Computed values

Crystal; Space group; Case; Method; Remark; Result
KZnB3O6; P-1, no. 2; -; vdW-DF2; -; "calculated widest gap near the Fermi level 4.229 eV; calculated gap between filled and empty levels 4.229 eV"
Ba6Zn6Ge3SnSi2; P-62m; -; PET-MAD-S 1.6 (machine-learned potential); -; "shear modulus (Hill average) 31.95 GPa; Young's modulus (Hill average) 77.86 GPa; highest zone-centre vibration of the computed cell 278.3 cm⁻¹; energy of mixing from Ba2Zn2GeSn and Ba2Zn2GeSi in the P-6m2 structure -0.528 meV/atom; Poisson's ratio (Hill average) 0.218; longitudinal speed of sound in a polycrystal 4.079 km/s"
MgYAl4; P-3m1; (10-10) surface, 14.3 Å film; DFT-r2SCAN; -; surface energy 1.07 J/m²
AgCu9; P4/mmm, no. 123; (110)-oriented surface, t_film = 3.7 Å; DFT-PBEsol; doubtful; density of states within about 0.2 eV of the Fermi level 0.244 states/eV per atom